{"compound": "BiSbNb₂O₈", "space_group": "Cm", "system": "superlattice with 2/2 periodicity", "method": "DFT-r2SCAN", "ΔH_f [eV per atom]": -2.31}
{"compound": "Sc2Co3Ir3B4", "space_group": "P6/mmm", "system": "1 + 1 superlattice", "method": "DFT-PBEsol", "mean density of states in a window of roughly ±0.4 eV centred on E_F [states/eV per atom]": 0.575, "electron spin polarization in an energy window around E_F [%]": 3.05, "largest on-site spin moment [μ_B]": 0.212}
{"compound": "WPd4", "space_group": "I4/m", "method": "DFT (LDA)", "remark": "doubtful: it includes the strain energy of another functional's geometry", "ΔH_f [eV per atom]": -0.12}
{"compound": "Hg₂Ge₂SeS", "space_group": "Pmm2", "system": "superlattice with 1/1 periodicity", "method": "optPBE-vdW", "remark": "doubtful: it relaxed to a cell whose proportions differ from the given one's by over 8%", "ΔH_f [eV per atom]": -0.18}
{"compound": "Hg₃S₂Se", "space_group": "Cc", "method": "r2SCAN+rVV10", "average volume per atom [Å^3/atom]": 26.9}
{"compound": "LaPd₂SbAs", "space_group": "P4/nmm", "method": "DFT-r2SCAN", "volumetric mass density [g/cm^3]": 8.531, "avg. NN distance r_NN [Å]": 2.735, "a-axis lattice constant [Å]": 4.601, "unit cell dimension c [Å]": 10.08, "mean As–neighbor distance (4 nearest neighbors) [Å]": 2.528}
{"compound": "MoIr₃", "space_group": "P6₃/mmc", "method": "DFT-PBEsol", "ΔH_f [eV per atom]": -0.36}
{"compound": "Zr2TaBi", "space_group": "P4/mmm", "method": "PET-MAD-S 1.6 (machine-learned potential)", "bulk modulus [GPa]": 104}
{"compound": "germanium phosphide", "system": "2D sheet", "method": "HLE17", "ionization potential [eV]": 6.99}
{"compound": "SnGeO4", "space_group": "I-4m2", "system": "1 + 1 superlattice", "method": "DFT (LDA)", "average volume per atom [Å^3/atom]": 11.8}
{"compound": "Ti₃Pb", "space_group": "Pm3̄n", "method": "DFT-HSE06", "remark": "doubtful: the cells may be in different spin or electronic states, so their differences needn't come from the stated change", "ΔH_f [eV per atom]": -0.19}
{"compound": "Ni4CuAgPb2", "space_group": "Pmm2", "system": "1 + 1 superlattice", "method": "DFT-r2SCAN", "mean density of states in a window of roughly ±0.4 eV centred on E_F [states/eV per atom]": 0.609}